Calculated properties

With G0W0@ωB97X-D3(BJ)//ωB97X-D3(BJ), we obtain for gaseous ZrMe2 (name: dimethylzirconium) (remark: not checked against measurements; a ground state's spin is unsure) a vertical ionization energy from occupied level 1 (counted from the HOMO, degenerate levels as one) of 6.5 eV, a vertical ionization energy from occupied level 2 (counted from the HOMO, degenerate levels as one) of 6.5 eV, a vertical ionization energy from occupied level 3 (counted from the HOMO, degenerate levels as one) of 9.2 eV, a vertical ionization energy from occupied level 4 (counted from the HOMO, degenerate levels as one) of 9.7 eV, a vertical ionization energy from occupied level 5 (counted from the HOMO, degenerate levels as one) of 13.5 eV and a vertical ionization energy from occupied level 6 (counted from the HOMO, degenerate levels as one) of 21.2 eV.
Calculations on inward diffusion of H at the Si/Ti-terminated C54-TiSi2(131) surface (axes a < b < c, 1.4 H atoms/nm², from its most stable site on the surface to that up to 2.15 Å deep) with r²SCAN+rVV10 on rescaled rev-vdW-DF2 geometries (remark: not checked against measurements) yield an effective barrier for the overall process, ZPE not included of 0.91 eV.
With r2SCAN, we obtain for a Ga atom (bonded to 4 O at 1.79 to 1.89 Å) (the lower in coupling of 2 such) in amorphous Ga2O3 (a-Ga2O3) (sample 6, generated by quenching, no defect introduced) (remark: such values missed their lab check; a learned potential made the glass) a ⁷¹Ga quadrupolar coupling constant C_Q of -18.7 MHz and an electric-field-gradient (EFG) asymmetry η of 0.89.
With RPBE on r²SCAN geometries, we obtain for vacancy-mediated migration of Pt in AlMo3 (space group Pm-3n, #223) (replacing molybdenum, with a molybdenum-site vacancy as its partner) (remark: not checked against measurements; an upper bound; activation energies built on it missed their lab check) an Em along [010] of 3.21 eV, an Em (3D), upper bound of 3.53 eV and an energy of the highest solute–vacancy exchange transition state above the lowest-energy solute–vacancy pair of 2.49 eV.
With r²SCAN ΔSCF, we obtain for a Ga atom (neighbours O at 1.83, 1.86, 1.91 and 1.93 Å; nearest metal Ga at 2.72 Å; 2.26 Å from the defect) at an O vacancy (charge +2; the missing O was bonded to 3 Ga; nearest metals Ga at 1.8 Å, Ga at 2.3 Å, Ga at 2.4 Å, Ga at 2.5 Å and In at 3.5 Å) in non-crystalline In-Ga oxide of metal composition In:Ga = 1:5 (remark: not checked against measurements; a learned potential made the glass; without the cell's charged background, about 0.2 eV higher per unit of positive charge) a Ga 2p chemical shift in binding energy, referenced to the average of all Ga sites in the defect-free film of 0.99 eV.
With transition-state theory on HSE06-D3(BJ)//r²SCAN+rVV10 with a ωB97M-V cluster correction, we obtain for the etch step (*O)3SiF + HF(g) → (*O)2SiF2 + *OH (HF breaking the Si-O back bond) on α-cristobalite SiO2(101) with 4.9 NH2 per 100 Å² (1.63 nm² supercell) (remark: r2SCAN+rVV10 missed its lab check on barriers; the surface is metastable, as it has a lower form) a log10(r/s⁻¹) for barrier crossing per vacant site from the gas at 1 Torr and 250 °C of -6.1, a log10(r/s⁻¹) for barrier crossing per vacant site from the gas at 1 Torr and 600 °C of -2.6, a log10 of the elementary-step rate constant in s⁻¹ from the adsorbed state at T = 25 °C of -12.5, a log10 of the elementary-step rate constant in s⁻¹ from the adsorbed state at T = 250 °C of -1.9 and a log10 of the elementary-step rate constant in s⁻¹ from the adsorbed state at T = 600 °C of 3.8.
With harmonic transition-state theory on RPBE//rev-vdW-DF2, we obtain for CH3* dissociation to CH2* + H* over Si-precovered, Si-terminated NbSi2(10-12) (11.7 adatoms/nm²) (1.53 nm² surface supercell) (remark: the layer has a lower arrangement that the search missed) a log10 of the forward rate constant in s⁻¹ at 200 °C of -4.6, a log10 of the forward rate constant in s⁻¹ at 300 °C of -1.5, a log10 of the forward rate constant in s⁻¹ at 400 °C of 0.7 and a log₁₀(k_−1/s⁻¹), reverse step, per site with θ = 1 for each reacting adsorbate, T = 300 °C of -2.4.
With r²SCAN with half a core hole, we obtain for an O atom (neighbours Ga at 1.80 Å (which has 4 O), Ga at 1.87 Å (5 O), In at 2.19 Å (6 O); 2.49 Å from the defect) at an O vacancy (charge +2; the missing O was bonded to 2 In and 2 Ga; nearest metals In at 2.1 Å, Ga at 2.4 Å, Ga at 2.5 Å, In at 2.5 Å and Ga at 3.6 Å) in amorphous In-Ga oxide (In:Ga = 1:2) (1 eV broadening, energy scale calibrated to ZnO's measured peak) (remark: not checked against measurements; a learned potential made the glass) an O K-edge XANES peak height (absolute cross section, peak 1 of 3) of 1.15 Mb, an oxygen K-edge photoabsorption cross section at peak 2 of 3 of 0.69 Mb and an O K-edge XANES peak cross-section (peak 3 of 3) of 0.53 Mb.
Calculations on the reaction Si-O + NH3 → Si-NH2 + H-O of one molecule with one Si-O bond in non-crystalline Zn2SiO4 (at one 1.6 Å bond between the attacked Si (bonded to 4 O) and the leaving O (bonded to 1 Si and 1 Zn, bond angle 109°), selected for its low transition state) with rev-vdW-DF2 on r²SCAN+rVV10 geometries (remark: the same calculation in r2SCAN+rVV10 missed its lab check on reaction energies; a learned potential made the glass; other bonds change too; the search is unsure in glasses with a metal; includes a lasting rearrangement of the glass) yield a reaction energy ΔE referenced to the isolated molecule and the bare glass, negative if favorable of 0.02 eV.
Calculations on an ordered alloy with Ti substituting for 1 of 16 W atoms in tungsten (space group Im-3m, #229) (neutral W15Ti supercell, space group Pm-3m, uniaxial tension along [100], transverse stresses relaxed) with r2SCAN yield a d(W–W) (most elongated W–W bond, tensile strain ε = 12.5%) of 3.588 Å, a d(W–W) (most elongated W–W bond, tensile strain ε = 15%) of 3.673 Å, a d(W–W) (most elongated W–W bond, tensile strain ε = 16.4%) of 3.719 Å, a d(W–W) (most elongated W–W bond, tensile strain ε = 17.5%) of 3.758 Å, a d(W–W) (most elongated W–W bond, tensile strain ε = 18.8%) of 3.800 Å and a d(W–W) (most elongated W–W bond, tensile strain ε = 20%) of 3.843 Å.
Calculations on the elementary step SiBr3* → SiBr2* + Br* on the Si-terminated (210) surface of HfSi (cell with b < c < a) with r²SCAN+rVV10//rev-vdW-DF2 (remark: the same calculation in rev-vdW-DF2 missed its lab check) yield an activation energy from the adsorbed reactant of 0.08 eV.
With r2SCAN, we obtain for a C–B defect pair (C_N–B_N) in h-boron nitride (at the experimental lattice parameters, charge state +1) a net Bader charge of one nitrogen atom located 3.7 Å from the centre of the defect of -2.18 e, a net Bader charge of one boron atom located 3.9 Å from the centre of the defect of 2.22 e and a net Bader charge of one boron atom located 4.0 Å from the centre of the defect of 2.22 e.